Simulation summary

* (111)-oriented Si slab with one Si-H bond per top atom, to which 2.6 HF per nm² is then added, recoil ejection of Si2HF3 from the surface, Si$_{2}$HF$_{3}$ with 2 Si-Si bonds to the surface given 15.97 eV of translational energy straight out along the normal, its Si starting 2.96 Å under the highest atom, single run in a 1.15 nm² cell at 0 K: r²SCAN molecular dynamics magnetic moment within the Si2HF3's atomic spheres (at 80.8 fs) 0.00 μB
* bare monoclinic HfO2(-111), reaction Zr(NMe2)4 → Zr(NMe2)3* + NMe2* (dissociative adsorption), 1.31 nm² cell: HSE06-D3(BJ)//r²SCAN+rVV10 (remark: not checked against measurements; other bonds change too) reaction energy (from the separated reactants to the product) -3.47 eV
* TiSi (Pnma, #62), S$_{i}$ migration: RPBE on rescaled r²SCAN geometries (remark: not checked against measurements) migration barrier for diffusion in three dimensions (without zero-point energy) 2.11 eV, migration barrier for diffusion in three dimensions (with zero-point energy from r2SCAN) 2.10 eV
* glassy In$_{2}$O$_{3}$, In atom (bonded to 6 O; 2.78 Å from the defect) at interstitial H (charge +1; as a hydroxyl; nearest metals In at 2.6 Å, In at 2.6 Å, In at 2.6 Å, In at 2.7 Å and In at 2.8 Å): LAK on r²SCAN geometries (remark: such values missed their lab check, which had only other elements; a learned potential made the glass) quadrupole coupling C_Q of ¹¹⁵In -241 MHz
* AlRh (Pm-3m, #221), Mg$_{Rh}$: RPBE on r²SCAN geometries (remark: not checked against measurements) solution energy (against bulk Mg and bulk Rh) 2.74 eV
* GaInZnO$_{4}$ (R3m, #160), Ce$_{Zn}$, ordered structure, charge state +2, phonon-carrier scattering neglected, defect concentration 1×10²⁰ cm⁻³, directionally averaged: r²SCAN + T-matrix and Boltzmann transport (remark: this method missed its lab check on dopants that give free carriers; the defect's scattering is probably a little low; the real, disordered material conducts heat much less well) lattice thermal conductivity at 300 K (free paths limited by boundaries to 20 nm) 4.60 W/(m K), lattice thermal conductivity at 300 K (free paths limited by boundaries to 100 nm) 6.85 W/(m K), lattice thermal conductivity at 300 K (free paths limited by boundaries to 1000 nm) 9.71 W/(m K)
* quartz (SiO$_{2}$) (P3$_{2}$21, #154), Zr$_{Si}$–B$_{Si}$ complex, charge 0, spin 1/2, about C1 symmetry, nucleus: O with 1 B at 1.49 Å and 1 Si at 1.64 Å, 2.09 Å from the atom with the most spin: r²SCAN on HSE06 geometries (remark: in a test radical the isotropic part was over 25% off the all-electron value) isotropic ¹⁷O hyperfine coupling a -53.0 MHz, axial ¹⁷O hyperfine coupling b (A∥ = a + 2b) -64.3 MHz
* B migration toward the interior of rhodium at its stepped (211) surface, boron coverage 1.4 nm⁻², from the most favorable site on the surface to the most favorable one at most 2.15 Å beneath it: BEEF-vdW on rescaled rev-vdW-DF2 geometries (remark: not checked against measurements) overall barrier (without zero-point energy) 0.91 eV